Calculated properties

According to DFT-LDA, the (110) surface of CoNiSi2 (Pmm2) (4.3 Å film) has a density of states within about 0.2 eV of the Fermi energy of 0.771 states/eV per atom and a maximum spin magnetic moment on a single atom of 0.000 μB.
At the DFT-LDA level, a sheet of 2H-tantalum disulfide (3 layers) shows a density of states within about 0.2 eV of the Fermi energy of 0.755 states/eV per atom.
According to r2SCAN meta-GGA, a (001) film of nickel monoaluminide (about 10 Å thick (on the ordered crystal's own axes), with Ge for the outermost Al) has a density of states within about 0.2 eV of the Fermi energy of 0.708 states/eV per atom.
According to DFT-LDA, the (001) surface of FeCo2 (I4/mmm) (21.3 Å film) has a density of states within about 0.2 eV of the Fermi energy of 1.323 states/eV per atom, a spin polarisation in the vicinity of the Fermi level of -33.16 % and a maximum spin magnetic moment on a single atom of 2.336 μB.
According to r2SCAN meta-GGA, the (001) surface of Ru2GaBi (P21) (10.1 Å film) has a density of states within about 0.2 eV of the Fermi energy of 0.925 states/eV per atom.
According to r2SCAN meta-GGA, the (010) surface of PdNiSi (Amm2, No. 38) (5.6 Å film) has a density of states within about 0.2 eV of the Fermi energy of 0.380 states/eV per atom.
According to DFT (PBEsol), the (0001) surface of hcp Pb (P63/mmc) (11.9 Å film) has a density of states within about 0.2 eV of the Fermi energy of 0.512 states/eV per atom.
At the vdW-DF-C09 level, a sheet of AuBiAsCl (R3m, No. 160) (2 layers) shows a density of states within about 0.2 eV of the Fermi energy of 0.649 states/eV per atom.